Simulation summary

Ti3O3N2 (space group Cm) | DFT-r2SCAN | second-order elastic constant C44 120 GPa | second-order elastic constant C55 84.3 GPa | second-order elastic constant C66 55.2 GPa | second-order elastic constant C15 7.7 GPa | second-order elastic constant C25 -3.1 GPa | second-order elastic constant C35 -3.4 GPa
PtSi₂ (space group Pnnm, No. 58) | DFT-r2SCAN | intraband plasma frequency Ω_p 4.1 eV | v_F,rms 0.54 ×10⁶ m/s | spin-summed Fermi-level DOS 0.34 per eV per atom | electron-phonon coupling parameter λ_ep 0.42 | λ_tr 0.42 | median phonon energy weighted by α_tr²F(ω)/ω 16 meV
PbLa3VO8 (space group Cmcm), electrons | r2SCAN+SOC | (PF/τ)_max (300 K) 15 ×10¹⁰ W/(m K² s) | (PF/τ)_max (600 K) 18 ×10¹⁰ W/(m K² s) | (PF/τ)_max (900 K) 17 ×10¹⁰ W/(m K² s)
Be₂TeSe (space group P4̄m2, No. 115), p-type conduction | HSE06+SOC | (PF/τ)_max (300 K) 5.4 ×10¹⁰ W/(m K² s) | (PF/τ)_max (600 K) 19 ×10¹⁰ W/(m K² s) | (PF/τ)_max (900 K) 41 ×10¹⁰ W/(m K² s)
spinel MnCr₂S₄ (space group Fd3̄m, No. 227), absolute temperature 600 K | DFT-r2SCAN | κ_ph 8.4 W m-1 K-1 | phonon thermal conductivity of the isotopically pure crystal 8.5 W m-1 K-1 | κ_L at 100 nm grain size 4.9 W m-1 K-1 | lattice thermal diffusivity 3.9 mm²/s | volumetric specific heat at constant volume 2.18 MJ/(m³ K) | heat-capacity-weighted anharmonic phonon linewidth as a percentage of frequency 1.3
BaSr2(AsO4)2 (space group R-3m) | DFT-r2SCAN | nearest-neighbour As–O distance 1.69 Å | nearest-neighbour Sr–O distance 2.49 Å | nearest-neighbour Ba–O distance 2.70 Å
Sr₂MgP₂ (space group Cmc2₁, No. 36), p-type conduction | HSE06+SOC | thermopower at 900 K for a doping level of 1e+18 cm⁻³ 708 uV/K | thermopower at 900 K for a doping level of 1e+19 cm⁻³ 510 uV/K | thermopower at 900 K for a doping level of 1e+20 cm⁻³ 317 uV/K | thermopower at 900 K for a doping level of 1e+21 cm⁻³ 143 uV/K
BaZnOSe (space group Cmcm, No. 63) | DFT-r2SCAN | 1D u_rms(Ba) at 0 K 0.039 Å | 1D u_rms(Zn) at 0 K 0.043 Å | 1D u_rms(O) at 0 K 0.070 Å | 1D u_rms(Se) at 0 K 0.043 Å
Y₃ScO₆ (space group Ia3̄, No. 206), oxygen 1s core state, reference: IrO2, in space group 136 | DFT-r2SCAN | BE relative to the VBM 527.47 eV | core-level ΔE_b -2.53 eV | initial-state CLS -4.18 eV | BE shift due to core-hole screening 1.65 eV
Cu₂C₅NH₄SBr (space group Pc, No. 7) | DFT-r2SCAN | second-order elastic constant C11 46.2 GPa | second-order elastic constant C12 14.6 GPa | second-order elastic constant C13 18.0 GPa | second-order elastic constant C22 91.9 GPa | second-order elastic constant C23 19.0 GPa | second-order elastic constant C33 27.9 GPa
CuGaI4 (space group I-4) | r2SCAN and r2SCAN+rVV10 (remark: signs depend on the cell's orientation) | Pockels tensor component r41 5.75 pm/V | Pockels tensor component r63 4.69 pm/V | Pockels tensor component r13 -2.15 pm/V | Pockels tensor component r51 -1.74 pm/V
YO(NO3) (space group Pcca), electrons | HSE06+SOC (remark: The electrons are so heavy that they may hop rather than move in bands, which the calculation assumes) | thermopower at 300 K for a doping level of 1e+18 cm⁻³ -788 uV/K | thermopower at 300 K for a doping level of 1e+19 cm⁻³ -589 uV/K | thermopower at 300 K for a doping level of 1e+20 cm⁻³ -391 uV/K | thermopower at 300 K for a doping level of 1e+21 cm⁻³ -189 uV/K
Ba₃ZrTi₂O₉ (space group P3̄m1, No. 164), p-type conduction | HSE06+SOC | thermopower at 300 K for a doping level of 1e+18 cm⁻³ 736 uV/K | thermopower at 300 K for a doping level of 1e+19 cm⁻³ 538 uV/K | thermopower at 300 K for a doping level of 1e+20 cm⁻³ 342 uV/K | thermopower at 300 K for a doping level of 1e+21 cm⁻³ 159 uV/K
EuZn2As2 (space group P-3m1) | DFT-r2SCAN | linear strain along a (%) per 1% increase in volume 0.31 | percentage change in lattice constant c for a volume change of 1% 0.38
Ca₅Ge₃O₁₁ (space group P1̄, No. 2) | DFT-r2SCAN | 1D u_rms(Ca) at 0 K 0.049 Å | 1D u_rms(Ge) at 0 K 0.036 Å | 1D u_rms(O) at 0 K 0.060 Å
TiNb₅Ir₂ (space group P4̄m2, No. 115) | PBEsol+SOC | bulk resistivity at room temperature 26.0 micro-ohm cm